First-principles data

Compound, Symmetry, Case, Method, Remark, Defect formation energy [eV]
In2Ga2AlAs5, I-4m2, "neutral As monovacancy (next to 2 Ga and 2 In), 30-atom cell, chemical potentials of the pure elements", PET-OMat-S (machine-learned potential), -, 2.25
Hf2Zr2NbS10, P-3m1, "neutral S-on-Zr antisite, 45-atom cell, from the pure elements", SG4, doubtful: it includes the strain energy of another functional's geometry, 6.24
Nb4ZnSnC2, P-6m2, "neutral Zn-on-Sn antisite, 32-atom cell, from the pure elements", r2SCAN+D3(BJ)-ATM, doubtful, -0.32
Be2CdZn2Se5, R3m, "neutral native Se interstitial, 40-atom cell, chemical potentials of the pure elements", r2SCAN+D4+SOC, doubtful: it includes the strain energy of another functional's geometry, 1.81
Si6C, R3m, "neutral Si monovacancy (site 11 of 12), 42-atom supercell, Si-rich conditions", MACE-MPA-0 (machine-learned potential), -, 1.66
Cs2SrMnBr6, P-3m1, "neutral native Br interstitial, 30-atom cell, chemical potentials of the pure elements", GGA-PBEsol, -, -0.40
Ca3La3Pd4, C2, "neutral La on the Pd site (site 3 of 3), 30-atom cell, chemical potentials of the pure elements", MACE-MPA-0 (machine-learned potential), -, 2.94
Hf5Zr3C8, P3m1, "neutral C monovacancy (site 8 of 8), 48-atom cell, chemical potentials of the pure elements", MACE-MPA-0 (machine-learned potential), -, 0.42
Mg3WPt12, P4/mmm, "neutral Pt monovacancy (site 2 of 5), 32-atom cell, chemical potentials of the pure elements", GGA-PBEsol, -, 1.89
ScNi4Cu, F-43m, "neutral Cu monovacancy, 24-atom cell, chemical potentials of the pure elements", PET-OMAD-S (machine-learned potential), -, 1.56
MnBi2Te4, P-1, "neutral Bi-on-Te antisite (site 3 of 4), 28-atom cell, from the pure elements", HSE, not the ground state; doubtful: it includes the strain energy of another functional's geometry, 1.31
BeZn3SeTe3, Cm, "neutral Se-on-Te antisite (next to 4 Zn), 32-atom cell, from the pure elements", r2SCAN+D4, -, -0.65
RbLiCl2, P4/nmm, "neutral Cl interstitial, 32-atom cell, from the pure elements", vdW-DF-C09, doubtful: it includes the strain energy of another functional's geometry, 0.51
Ga3Al4P6As, R3m, "neutral Al on the Ga site (next to 1 As and 3 P), 42-atom cell, chemical potentials of the pure elements", GGA-PBEsol, -, -0.31
SiGe, R3, "neutral Si monovacancy (next to 2 Ge and 2 Si), 32-atom supercell, Si-rich conditions", r2SCAN+SOC, doubtful: it includes the strain energy of another functional's geometry, 1.70
Y2IrPt3Al4, P-4m2, "neutral Al monovacancy (site 2 of 3), 40-atom cell, chemical potentials of the pure elements", GGA-PBEsol, -, 2.43